Simulation summary

With DFT-LDA, we obtain for P21/c Hf0.5Zr0.5O2 co-doped with 12.5% La on the cation sublattice and 6.25% F on the anion sublattice (σ = 0, single SQS configuration, Hf14Zr14La4O60F4) (remark: not checked against measurements) an average high-frequency dielectric constant ε∞ of 4.93.
Calculations on the reaction CH3OH* → CH3* + OH* on Ru(0001) precovered with 1.3 dmpd per nm² (1.59 nm² cell, dmpd: 2,4-dimethylpentadienyl) with rev-vdW-DF2 (remark: not checked against measurements) yield a ΔE of reaction with adsorbates at infinite separation of -0.80 eV.
Calculations on a Si dopant on a La site paired with a native O interstitial in hexagonal La2O3 (charge -1, at a 4-fold site of O, C1 but nearly Cs symmetry, local vibrational mode: the 5th highest of 5, mostly of atoms other than the defect's O and Si) with r2SCAN meta-GGA (remark: its lab check passed, but had no case like this; the structure may be metastable in r2SCAN; may lie within the host's longitudinal optical band) yield a change in harmonic vibrational wavenumber when one ¹⁶O located 2.56 Å from the defect's oxygen is replaced by ¹⁸O of -16.0 cm^-1.
With HSE06-D3(BJ)//r²SCAN+rVV10 with a ωB97M-V cluster correction, we obtain for the etch step (*O)3Si(CH3) + Cl(g) → (*O)3Si(CH2•) + HCl(g) (Cl• taking H) on α-cristobalite SiO2(101) surface with 4.9 single silanols/nm² (simulation cell of 1.63 nm²) (remark: not checked against measurements; the product is barely a minimum; without the halogen atom's spin-orbit coupling) a reaction energy before product desorption (relative to isolated reactants) of -0.15 eV.
With DD-PBE0 on HSE06 geometries, we obtain for a Ge vacancy paired with F in an interstitial position in Ge (at the measured lattice, charge 0, spin 1/2, about Cs symmetry, nucleus: F with 1 Ge at 1.81 Å, part of the defect, 2.8 Å from the atom with the most spin) (remark: sensitive to the k-mesh) an isotropic part of the fluorine-19 hyperfine coupling of 112 MHz, an axial component b of the fluorine-19 hyperfine interaction (A∥ = a_iso + 2b) of 32.8 MHz and an atomic spin population (Voronoi partitioning) of 0.039 electrons.
With HISS, we obtain for interstitial O close to the a-Al2O3/(-201)-oriented β-Ga2O3 interface (0.7 Å into the β-Ga2O3 from interface 1, bonded to 3 Ga at charge +1, bonded to 3 Ga at charge -2) (remark: one site in one model; a metastable level in HSE06; not converged with the cell's size; its depth differs with its charge; the same calculation in HSE06 missed its lab check) an ε(-1/-2) above the β-Ga2O3 valence band maximum of 3.45 eV.
Calculations on the etch step *SbH2 + *SbH → *Sb + SbH3(g) (SbH3 forming from SbH2 and a neighbouring SbH; once the site has reacted with 3 HBr) on bare (110)-oriented GaSb substrate (simulation cell of 1.58 nm²) with rev-vdW-DF2//r²SCAN+rVV10 (remark: not checked against measurements; a better way to the gas may need less; includes a rearrangement after desorption; other bonds change too) yield an E_des of the gaseous product of 0.51 eV.
Calculations on the surface step H2O* + I* ⟶ HI* + OH* on NiAl(100) terminated by Al with r²SCAN+rVV10//rev-vdW-DF2 (remark: the same calculation in rev-vdW-DF2 missed its lab check; a lower minimum lies just before the saddle; no saddle was found on the path) yield a maximum energy along the proposed reaction path, relative to the separately adsorbed reactants of 1.07 eV.
With PBE0-D3(BJ)/SMD//B3LYP-D4, we obtain for the aqueous Si–Ge oxidation reaction between H2SO5 and the SiH3–GeH3 molecular cluster model of SiGe (+3 explicit H2O, [preassociated etchant] = 1 M, one-step oxidation) (remark: this method missed its lab check; ωB97M-V's barriers for Ge and SiGe are far above those from measured etch rates) a Gibbs free energy barrier at 25 °C (largest rise from the reactants or any preceding minimum) of 117.3 kJ mol⁻¹ and a log10 of the reaction rate per bond in 1/s from the Eyring equation at 25 °C with the preassociated etchant complex at 1 M of -7.8.
Calculations on interstitial Au in alpha-quartz GeO2 (P3121) with r²SCAN with HSE06 band edges (remark: a lower state may be missing; spin-orbit coupling matters here, and is left out; less sure for a partly filled d or f shell; the host's gap may be too narrow) yield a (+/-) charge transition level above the VBM of 4.39 eV and a (+/-) charge transition level below the CBM of 1.10 eV.
Calculations on a P dopant on an O site in bixbyite In2O3 (Ia-3) (charge +2, spin 1/2, about C1 symmetry, nucleus: P with 1 O at 1.61 Å and 3 In at 2.36 to 2.74 Å, part of the defect and with the most spin) with HSE06 hybrid DFT (remark: this charge is never the stable one) yield an atomic spin population (Voronoi partitioning) of 0.601 electrons, a net s-electron spin within the atom's projector augmented-wave sphere of 0.010 electrons, a p contribution to the site's PAW-sphere spin magnetisation of 0.321 electrons and a Nd↑ − Nd↓ in the atom's PAW sphere of 0.009 electrons.
With TASK, we obtain for a near-interfacial C_i defect in the SiO2-on-4H-SiC(1-100) structure (a-SiO2, distance to interface 2 = 1.0 Å, q = +2: bonds to 1 C + 3 Si, q = -2: bonds to 1 C + 2 Si) (remark: one site in one model; a metastable level in HSE06; its depth differs with its charge; the same calculation in HSE06 missed its lab check) an Et − Ev (+2/+1), 4H-SiC of 0.20 eV.
With PBEsol (partly with r²SCAN force constants) + T-matrix and Boltzmann transport, we obtain for a N dopant on a Se site in ZnSe (q = -1, n_def = 1 × 10²⁰ cm⁻³, no scattering by free carriers) (remark: the same calculation in r2SCAN missed its lab check on dopants that give free carriers) a mean phonon-defect scattering rate at 0.5 THz (mass perturbation only) of 0.018 ns⁻¹, a mean phonon-defect scattering rate at 1 THz (mass perturbation only) of 0.33 ns⁻¹, a mean phonon-defect scattering rate at 1.5 THz (mass perturbation only) of 2.2 ns⁻¹, a mean phonon-defect scattering rate at 2 THz (mass perturbation only) of 11 ns⁻¹ and a mean phonon-defect scattering rate at 3 THz (mass perturbation only) of 25 ns⁻¹.
Calculations on an antiparallel SnS2 bilayer undergoing an interlayer translation from the AbC AcB to the AbC BaC registry (biaxially strained by +2%, stacking written from the bottom layer up, anion sites capitalized) with rev-vdW-DF2 (remark: not checked against measurements; this method probably binds layers somewhat too strongly) yield an interlayer binding energy of 16.96 meV/Å², an interlayer sliding barrier of 22.35 meV per unit cell and an area-normalised energy barrier to interlayer sliding of 1.835 meV/Å².
Calculations on orthorhombic HfSi2 (Cmcm) (C49 structure, axes c < a < b, in shear on (010) along [100], other stresses relaxed) with r2SCAN meta-GGA yield a minimum phonon frequency over q-points commensurate with a small supercell at a shear strain of 17.5% (excluding acoustic modes at Γ, imaginary given as negative) of 1.84 THz.
Calculations on a Ga atom (bonded to 4 O; 3.21 Å from the defect) at an O vacancy holding two H (charge 0; as two H on metals; the missing O was bonded to 2 Ga and 1 Zn; nearest metals Ga at 1.7 Å, Ga at 1.9 Å, Zn at 2.0 Å, Zn at 3.0 Å and Ga at 3.1 Å) in amorphous GaZnO_x (Ga/Zn = 2/1) with LAK on r²SCAN geometries (remark: such values missed their lab check; a learned potential made the glass) yield a ⁷¹Ga QCC (C_Q) of -12.6 MHz.